Simulation summary

formula	space group	functional	result
NiAs-type PtBi	P63/mmc	r2SCAN	phonon-limited resistivity at 300 K along the best direction in r2SCAN 10.42 μΩ cm
Ni3Sn-type ZrNi₃	-	r2SCAN	phonon-limited resistivity at 300 K along the best direction in r2SCAN 16.06 μΩ cm; ratio of the highest to the lowest resistivity by direction in r2SCAN 1.64; phonon-limited resistivity at 77 K by Ziman's formula in r2SCAN 2.74 μΩ cm; rise of the phonon-limited resistivity with temperature at 300 K in r2SCAN 0.375 % per K; Drude lifetime of the electrons at 300 K in r2SCAN 39.2 fs; plasma energy in r2SCAN 2.40 eV
tetragonal Nb₂Zn₅Ga	I4/mmm	r2SCAN	phonon-limited resistivity at 300 K along the best direction in r2SCAN 9.29 μΩ cm; ratio of the highest to the lowest resistivity by direction in r2SCAN 1.08; phonon-limited resistivity at 77 K by Ziman's formula 1.19 μΩ cm; rise of the phonon-limited resistivity with temperature at 300 K in r2SCAN 0.37 % per K; Drude lifetime of the electrons at 300 K in r2SCAN 24.6 fs; plasma energy in r2SCAN 4.57 eV
cubic LiCuAl₂	Fm-3m	r2SCAN	phonon-limited resistivity at 300 K along the best direction in r2SCAN 9.01 μΩ cm; ratio of the highest to the lowest resistivity by direction in r2SCAN 1; phonon-limited resistivity at 77 K by Ziman's formula in r2SCAN 1.31 μΩ cm; rise of the phonon-limited resistivity with temperature at 300 K in r2SCAN 0.376 % per K; Drude lifetime of the electrons at 300 K in r2SCAN 16.1 fs; plasma energy in r2SCAN 5.81 eV
ScMgRhPt	P42/mmc	r2SCAN	phonon-limited resistivity at 300 K along the best direction in r2SCAN 5.47 μΩ cm
BaIr2BP	P4/nmm	r2SCAN	phonon-limited resistivity at 300 K along the best direction in r2SCAN 45.12 μΩ cm; ratio of the highest to the lowest resistivity by direction in r2SCAN 3.09; phonon-limited resistivity at 77 K by Ziman's formula in r2SCAN 8.59 μΩ cm; rise of the phonon-limited resistivity with temperature at 300 K in r2SCAN 0.385 % per K; Drude lifetime of the electrons at 300 K in r2SCAN 7.5 fs; plasma energy in r2SCAN 3.35 eV
hexagonal BaAlSi	P-6m2	r2SCAN	phonon-limited resistivity at 300 K along the best direction in r2SCAN 55.22 μΩ cm; ratio of the highest to the lowest resistivity by direction in r2SCAN 3.85; phonon-limited resistivity at 77 K by Ziman's formula in r2SCAN 13.88 μΩ cm; rise of the phonon-limited resistivity with temperature at 300 K in r2SCAN 0.35 % per K; Drude lifetime of the electrons at 300 K 5.9 fs; plasma energy in r2SCAN 3.38 eV
tetragonal CaZn₂Al₂	I4/mmm	r2SCAN	phonon-limited resistivity at 300 K along the best direction in r2SCAN 7.88 μΩ cm; ratio of the highest to the lowest resistivity by direction in r2SCAN 1.31; phonon-limited resistivity at 77 K by Ziman's formula in r2SCAN 1.12 μΩ cm; rise of the phonon-limited resistivity with temperature at 300 K in r2SCAN 0.377 % per K; Drude lifetime of the electrons at 300 K in r2SCAN 14.1 fs; plasma energy in r2SCAN 6.37 eV
tetragonal BaMg₂Au₄Si₂	P4/mmm	r2SCAN	phonon-limited resistivity at 300 K along the best direction in r2SCAN 16.98 μΩ cm; ratio of the highest to the lowest resistivity by direction in r2SCAN 1.45; phonon-limited resistivity at 77 K by Ziman's formula in r2SCAN 3.71 μΩ cm; rise of the phonon-limited resistivity with temperature at 300 K in r2SCAN 0.354 % per K; Drude lifetime of the electrons at 300 K in r2SCAN 9.4 fs; plasma energy in r2SCAN 5.23 eV
YbGa	Pm-3m	r2SCAN	phonon-limited resistivity at 300 K along the best direction in r2SCAN 15.27 μΩ cm
L21 Cu₂HfAl	-	r2SCAN	phonon-limited resistivity at 300 K along the best direction in r2SCAN 12.84 μΩ cm; ratio of the highest to the lowest resistivity by direction in r2SCAN 1; phonon-limited resistivity at 77 K by Ziman's formula in r2SCAN 2.42 μΩ cm; rise of the phonon-limited resistivity with temperature at 300 K in r2SCAN 0.353 % per K; Drude lifetime of the electrons at 300 K in r2SCAN 11.2 fs; plasma energy in r2SCAN 5.83 eV
tetragonal Li₂PtH₂	I4/mmm	r2SCAN	phonon-limited resistivity at 300 K along the best direction in r2SCAN 6.18 μΩ cm; ratio of the highest to the lowest resistivity by direction in r2SCAN 27.39; phonon-limited resistivity at 77 K by Ziman's formula in r2SCAN 1.78 μΩ cm; rise of the phonon-limited resistivity with temperature at 300 K in r2SCAN 0.402 % per K; Drude lifetime of the electrons at 300 K 28.8 fs; plasma energy in r2SCAN 4.32 eV